compound	case	method	remark	result
C6H8 (1,3-cyclohexadiene) adsorbed on Mo(110) precovered by 3.6 PF<sub>3</sub> per nm²	1.12 nm² cell, chd: 1,3-cyclohexadiene	rev-vdW-DF2	this method missed its lab check on clean surfaces	adsorption energy ΔE<sub>ads</sub> (exothermic negative) -2.68 eV; change in adsorption energy relative to the clean surface (positive = weaker binding) -0.01 eV
Zr(NMe2)4 adsorbed on aminated monoclinic HfO2(001), with 3.8 bridging NH2 and 3.8 bridging OH per nm²	coverage 0.95 per nm², intact	rev-vdW-DF2//r2SCAN+rVV10	not checked against measurements; partly dissociated, with a bond stretched by over 18%; the surface is metastable, as it has a lower form	adsorbate binding energy E<sub>b</sub> (more negative = stronger binding) -1.03 eV
CF2 adsorbed on GaN(10-10), with one OH on each top Ga and one H on each top N	coverage 1.01 per nm², intact	rev-vdW-DF2//r2SCAN+rVV10	not checked against measurements; at best metastable, as a reacted form is lower in r2SCAN+rVV10; a bond of the surface opens	adsorbate binding energy E<sub>b</sub> (more negative = stronger binding) -0.97 eV
MoCl<sub>5</sub> adsorbate on a clean GaAs(110) substrate	coverage 0.74 × 10¹⁴ cm⁻², molecular state	HSE06-D3//r2SCAN+rVV10	the same calculation in r2SCAN+rVV10 missed its lab check; partly dissociated, with a bond stretched by over 18%	adsorbate binding energy E<sub>b</sub> (more negative = stronger binding) -2.73 eV
SiI3OCH(CH2N(CH3)2)(CH3) adsorbed on Ni/Si-terminated NiSi(111) precovered with 10.4 O per nm²	supercell area of 1.54 nm²	RPBE//rev-vdW-DF2	the same calculation in rev-vdW-DF2 missed its lab check on clean surfaces; the surface itself rearranges; the layer rearranges into a lower form than its reference; an adsorbed state may be short-lived; the layer has a lower arrangement that the search missed; may include a further rebuilding of the surface	adsorption energy ΔE<sub>ads</sub> (exothermic negative) -0.53 eV
I(ads) on NbSi<sub>2</sub>(10-12) (Si termination, CH<sub>3</sub> precoverage 7.8 nm⁻²)	supercell area of 1.53 nm²	RPBE//rev-vdW-DF2	the same calculation in rev-vdW-DF2 missed its lab check on clean surfaces; the surface itself rearranges; may include a further rebuilding of the surface	adsorption energy ΔE<sub>ads</sub> (exothermic negative) -1.96 eV; change in adsorption energy relative to the clean surface (positive = weaker binding) 0.30 eV